Simulation summary

When the gas-phase DEA pathway from TaCl4(NC4H8) to the fragment anion NC4H8⁻ and its neutral counterpart TaCl4 (ligand: pyrrolidino) is calculated with PBE0-D3(BJ)//ωB97X-D3(BJ) (remark: not checked against measurements), the Eth (thermochemical, 0 K) is 2.83 eV. We ran RPBE on rescaled r2SCAN geometries on a freestanding [100]-oriented nanowire, 0.76 nm in diameter, of W (tungsten) [Im-3m, #229] (9 atoms per period) (remark: this method missed its lab check on elements' work functions) and found that its work function is 4.15 eV. When acid hydrolysis of the Hf–O bond in the HfO2 cluster model Hf(OH)3-OHf(OH)3 by aqueous H3O⁺ (no further explicit waters, etchant at 1 mol/L, hydrolysis) is calculated with ωB97M-V/C-PCM//B3LYP-D4 (remark: this method missed its lab check; includes the metal's uptake of water; the metal may hold too few waters; with so few waters the separated reactants lie too high, so the etchant seems too reactive; forms with a further bridge, which can be much lower, were left out), the G(reactant complex) − G(separated reactants) at 25 °C is -114.3 kJ mol⁻¹, the G(TS) − ΣG(isolated reactants) for Hf–O bond cleavage at 25 °C is -6.5 kJ mol⁻¹ and the G_rel of the product complex (25 °C, reference: infinitely separated reactants) is -8.4 kJ mol⁻¹. When the reaction GeH2(g) → GeH2* (addition to dangling bonds; the Ge atom bridges the two sites) at neighbouring atoms of two dimers in one row (bare Ge and bare Ge) on clean Ge(001)-(2×1) surface (2.56 nm² surface cell) is calculated with rev-vdW-DF2//r2SCAN+rVV10 (remark: not checked against measurements), the E(product) − E(separated reactants) is -2.15 eV. When an O atom (bonded to 3 In at 2.06 to 2.13 Å) in non-crystalline In-Ga oxide of metal composition In:Ga = 3:1 (defect-free, melt-quenched sample 2) is calculated with LAK on r2SCAN geometries (remark: such values missed their lab check; a learned potential made the glass), the oxygen-17 quadrupolar coupling C_Q is 2.99 MHz. When the reaction BuSH → SBu* + H* (by S-H scission, opening one of the surface's Si-Ge bonds; BuSH = butanethiol) on H-covered Si0.5Ge0.5(100)-(2×1) in which both atoms of every dimer carry one H each (at a gas pressure of 10 Pa, in a 1.22 nm² simulation cell) is calculated with transition-state theory on HSE06-D3(BJ)//r2SCAN+rVV10 (remark: r2SCAN+rVV10 missed its lab check on sticking probabilities; a higher saddle may lie on the way; one random arrangement of the alloy; the product can fall back, so it assumes a further step that takes 1 s; the saddle covers only part of the step), the log10(r_net / s⁻¹) per site at 150 °C, competing reactions neglected is -9.7, the log10(r_net / s⁻¹) per site at 250 °C, competing reactions neglected is -8.1, the log10(r_net / s⁻¹) per site at 350 °C, competing reactions neglected is -7.6 and the log10(r_net / s⁻¹) per site at 450 °C, competing reactions neglected is -8.3. When one Fe atom on suspended single-layer 1H-WS2 with one O substituting for S on the upper side (adsorption site on approach from below) is calculated with r2SCAN+rVV10 (remark: this method missed its lab check), the height above the mid-plane of the sheet is -2.54 Å. When one Re atom on free-standing monolayer 1H-MoSe2 with one Mo vacancy is calculated with HSE06+rVV10 on r2SCAN+rVV10 geometries (remark: the same calculation in r2SCAN+rVV10 missed its lab check), the energy relative to an adatom on the pristine sheet at its deepest site is -11.38 eV. We ran PBEsol on HSE06 geometries on the point defect Cu_Zr in monoclinic zirconium dioxide [P2_1/c, #14] (charge 0, spin 1/2, about C1 symmetry, nucleus: Zr with 7 O at 2.04 to 2.27 Å, 4.74 Å from the atom with the most spin) and found that its spin-up minus spin-down electron count in the atom's Voronoi cell is 0.002 electrons. When Sn substituting for Ga, with H added, near the a-HfO2/a-InGa3Zn2O8 interface (6.3 Å deep in a-InGa3Zn2O8, measured from interface 1) is calculated with DFT-HSE06 (remark: one site in one model; shallow levels aren't counted), the lowest-formation-energy charge state across the whole amorphous InGa3Zn2O8 band gap is 2 e. We ran DFT-r2SCAN on the asymmetric 43.1° grain boundary (3 -15 5)/(13 -9 3) (Σ37) in fcc Rh (remark: not checked against measurements) and found that its EGB is 1.62 J/m^2. When an In atom (neighbours O at 2.08, 2.19, 2.21, 2.23 and 2.48 Å; H at 1.82 Å; nearest metal In at 3.29 Å; 1.82 Å from the defect) at interstitial H (charge -1; as H on metal; nearest metals In at 1.8 Å, In at 2.0 Å, In at 3.1 Å, In at 3.4 Å and In at 3.4 Å) in amorphous In2O3 is calculated with HSE06 on r2SCAN geometries (remark: such values missed their lab check, which had only other elements; a learned potential made the glass; usually not the lowest form at this charge; includes a lasting rearrangement of the glass), the indium-115 quadrupolar coupling C_Q is -336 MHz and the asymmetry parameter of the nuclear quadrupole interaction is 0.84. We ran rev-vdW-DF2 on Co(C5H5)2 (solid) (hypothetical molecular crystal isostructural with its iron counterpart, space group P21/c, 2 formula units per primitive cell) and found that its mean distance between bonded cobalt and carbon atoms is 2.096 Å, its closest intermolecular C···H contact is 2.70 Å, its shortest intermolecular C···C distance is 3.48 Å, its shortest intermolecular H···H distance is 2.35 Å and its closest intermolecular Co···C contact is 4.33 Å. When the reaction Mo(C6H6)* → Mo(cyclo[CCHCHCHCHCH])* + H* on Mo(110) is calculated with harmonic transition-state theory on RPBE//rev-vdW-DF2, the decadic logarithm of the forward rate coefficient in s⁻¹ at 200 °C is 4.9, the decadic logarithm of the forward rate coefficient in s⁻¹ at 300 °C is 6.4, the decadic logarithm of the forward rate coefficient in s⁻¹ at 400 °C is 7.5 and the log10 of the backward rate constant in site⁻¹ s⁻¹ at 300 °C and unit coverages is 2.4. When the Li_i-V_Si associate in c-silicon (charge +1, spin 1, about Cs symmetry, nucleus: Li with 3 Si at 2.45 to 2.54 Å, part of the defect, 2.45 Å from the atom with the most spin) is calculated with DFT-HSE06, the ⁷Li A-tensor eigenvalue with the smallest absolute value is 21.3 MHz, the ⁷Li A-tensor eigenvalue with the second-largest absolute value is 29.0 MHz and the ⁷Li principal hyperfine coupling constant of largest magnitude is 30.4 MHz. When gaseous TaOCl⁻ (doublet, anion of: chlorooxotantalum) is calculated with ωB97X-D3(BJ), the R_Ta–O is 1.732 Å, the R_Ta–Cl is 2.401 Å and the chlorine–tantalum–oxygen angle is 128 degrees. We ran transition-state theory on HSE06-D3(BJ)//r2SCAN+rVV10 on the reaction In(CH3)3(g) + H* → In(CH3)2* + CH4(g) (exchange with a surface group; the molecule's C atom bonds to the surface group's H atom, and the rest of the molecule stays on the surface) at a surface Ga atom on H-covered GaN(0001) (H on three top atoms in four, 1.05 nm² cell) (remark: not checked against measurements; other bonds change too) and found that its log rate (base 10, s⁻¹ per free site) with the gas at 1 Torr as the initial state, at 700 °C is -3.8, its log rate (base 10, s⁻¹ per free site) with the gas at 1 Torr as the initial state, at 900 °C is -3.1 and its log rate (base 10, s⁻¹ per free site) with the gas at 1 Torr as the initial state, at 1100 °C is -2.5. When interstitial B atom at a basal edge dislocation with b = 1/3⟨11-20⟩ in Ru (ruthenium) [P6_3/mmc, #194] (Burgers vector b = 1/3⟨11-20⟩, dislocation line ∥ ⟨1-100⟩, glide plane (0001), defect spacing along the line 9.3 Å) is calculated with RPBE on PBEsol geometries (remark: the same calculation in r2SCAN missed its lab check in other metals), the dislocation binding energy Eb (Eb > 0 means attraction) is 1.96 eV. When Al-terminated C2/m CuAl(001) under a thin melt-quenched Al2O3 layer (layer of 51 atoms per nm², mean of 2 samples, cut with its top layer 0.22 Å above the next (Al) layer, termination variant 1, 146 Å² surface cell, cell with β = 125°) is calculated with LAK + Boltzmann transport (remark: the same calculation in r2SCAN missed its lab check on pure metals; a learned potential made the layer; the bare face reconstructs in this cell), the non-specularity 1 − p of electron scattering (0 if specular) is 0.775, the (ρ_film − ρ0)·t/2 for a thick film with two identical surfaces, averaged over current directions is 18.22 μΩ cm nm, the one surface's contribution to (ρ − ρ0)d in a thick film with current along [010] is 14.34 μΩ cm nm and the one surface's contribution to (ρ − ρ0)d in a thick film with current along [100] is 22.09 μΩ cm nm. We ran CCSD(T)//ωB97X-D3(BJ) on the gas-phase dissociative ionization e⁻ + GeH3Ph → GeH3 + Ph⁺ + 2 e⁻ (remark: not checked against measurements) and found that its Eth (thermochemical, 0 K) is 12.01 eV. We ran DFT-PBEsol on the band of the antisymmetric deformation of CH3 bonded to Si (2 modes per cell) at the reacting site after the step O-H* + SiMe2(NMe2)2 → O-SiMe(NMe2)2* + CH4 on α-cristobalite SiO2(101) surface with 4.9 single silanol groups per nm² (cell area 1.6 nm²) (remark: not checked against measurements; the product may have lower forms) and found that its IR intensity per cell with the field normal to the surface is 4.3 km/mol. When CCCHCC(ads) on RhAl(110) with Al/Rh termination is calculated with RPBE//rev-vdW-DF2 (remark: the same calculation in rev-vdW-DF2 missed its lab check), the formation energy ΔEf with respect to gaseous CH4 and H2 is 9.72 eV. We ran DFT-r2SCAN on a Ga atom (bonded to 5 O; 2.28 Å from the defect) at interstitial H (charge -1; as H on metal; nearest metals Ga at 1.6 Å, Ga at 2.3 Å, Ga at 2.6 Å, Ga at 2.7 Å and Ga at 3.1 Å) in amorphous Ga2O3 (remark: not checked against measurements; a learned potential made the glass; usually not the lowest form at this charge; includes a lasting rearrangement of the glass; without the cell's charged background, about 0.2 eV higher per unit of positive charge; with the core hole its sign may differ) and found that its Ga 1s binding energy shift in the initial-state approximation, relative to the Ga mean in the pristine film is 0.47 eV and its ΔEB(Ga 1s, initial state) with respect to the same site in the defect-free cell is 0.12 eV. When an N atom (bonded to 2 C and Zr; accepting an H bond from O; one of 2 alike) of intact adsorbed ZrCp(NMe2)3 on hydroxylated monoclinic HfO2(-111), with 2.3 terminal OH and 2.3 bridging OH per nm² (coverage 0.76 per nm²) is calculated with HSE06 ΔSCF on r2SCAN+rVV10 geometries (remark: its lab check passed, but had no case like this), the N 1s binding energy (referenced to the vacuum level of the adsorbate-free surface, calibrated to one measured line) is 403.14 eV. We ran harmonic transition-state theory on optB88-vdW//rev-vdW-DF2 on the dissociation of BH2N(C(CH3)(NCH3))(CH3)* into Me-amd* and BH2* on Ni(111) (Me-amd: N,N'-dimethylacetamidinate) (remark: the same calculation in rev-vdW-DF2 missed its lab check on barriers) and found that its decadic logarithm of the forward rate coefficient in s⁻¹ at 200 °C is 5.0, its decadic logarithm of the forward rate coefficient in s⁻¹ at 300 °C is 6.5, its decadic logarithm of the forward rate coefficient in s⁻¹ at 400 °C is 7.5, its log10 of the backward rate constant in site⁻¹ s⁻¹ at 300 °C and unit coverages is 10.0 and its log10 of the reactive sticking coefficient at 300 °C is 0.0. We ran DFT-r2SCAN on Cu on Zn's site next to In on Zn's site in wurtzite ZnO [P63mc] (charge 0, atom: In with 4 O at 2.03 to 2.12 Å, part of the defect) and found that its ground-state Bader charge of In is 1.80 e. When the point defect Au_i in hexagonal boron nitride (μi = μi(pure element) for every species) is calculated with r2SCAN+rVV10 with HSE06 band edges (remark: a lower state may be missing; not checked against measurements), the formation energy ΔEf with the Fermi level at the center of the bandgap is 4.70 eV and the thermodynamically stable charge state at EF = E_VBM + Eg/2 is 1 e. We ran DFT-r2SCAN on a Ga atom (neighbours O at 1.80, 1.82 and 1.84 Å; H at 1.71 Å; nearest metal Zn at 2.89 Å; 1.71 Å from the defect) at an O vacancy holding one H (charge +1; as H on metal; the missing O was bonded to 1 Ga and 2 Zn; nearest metals Zn at 1.9 Å, Ga at 1.9 Å, Zn at 2.3 Å, Zn at 3.5 Å and In at 3.6 Å) in amorphous phase of In-Ga-Zn-O with 1:1:4 cation stoichiometry (remark: not checked against measurements; a learned potential made the glass; without the cell's charged background, about 0.2 eV higher per unit of positive charge; with the core hole its sign may differ) and found that its Ga 1s binding energy shift in the initial-state approximation, relative to the Ga mean in the pristine film is 0.24 eV and its ΔEB(Ga 1s, initial state) with respect to the same site in the defect-free cell is 0.77 eV. When ZrGeSb [P4/nmm, #129] (DFT-r2SCAN optimised crystal structure) is calculated with r2SCAN + Boltzmann transport with a constant mean free path (remark: not checked against measurements), the transverse orbital magnetoresistance ratio averaged over three axes for field times mean free path of 100 T nm is 1.4 %, the transverse orbital magnetoresistance ratio averaged over three axes for field times mean free path of 1000 T nm is 42 %, the longitudinal orbital magnetoresistance Δρ/ρ at Bℓ = 100 T nm, averaged over three axes is 0.62 % and the longitudinal orbital magnetoresistance Δρ/ρ at Bℓ = 1000 T nm, averaged over three axes is 15 %. When B1-phase GaN with In occupying 4.17% of cation sites (zero pressure, one Ga46In2N48 SQS) is calculated with r2SCAN+rVV10, the ECN of Ga is 6.0, the average bond length of Ga is 2.110 Å, the ECN of In is 6.0, the average bond length of In is 2.211 Å, the ECN of N is 6.0 and the average bond length of N is 2.113 Å. We ran ωB97X-D3(BJ) on gaseous Al(vinyl)Cl2⁺ (doublet, cation of: dichloro(vinyl)aluminium) and found that its energy of zero-point vibrations is 1.171 eV, its lowest harmonic frequency is 57 cm-1 and its ω_max (harmonic) is 3186 cm-1. When a two-atom system of uncharged Ar and Kr in free space (lowest-lying state found, central collision (b = 0), energy in the centre-of-mass frame) is calculated with scalar-relativistic Hartree-Fock (remark: the same calculation in r2SCAN missed its lab check on noble gases' repulsion below 80 eV), the minimum approach distance at an energy of 1000 eV is 0.538 Å and the minimum approach distance at an energy of 3000 eV is 0.3626 Å.